First-principles data

| compound | space group | method | unscreened plasma frequency [eV] | rms band velocity at the Fermi level [×10⁵ m/s] | ρλ [×10⁻¹⁶ Ω m²] | smallest intraband plasma frequency [eV] | largest principal plasma frequency [eV] | product of resistivity and electron mean free path along the most favourable axis [×10⁻¹⁶ Ω m²] |
|---|---|---|---|---|---|---|---|---|
| Y2NiGa2 | C2/m | r²SCAN | 2.91 | 3.60 | 22.7 | 1.67 | 3.97 | 12.2 |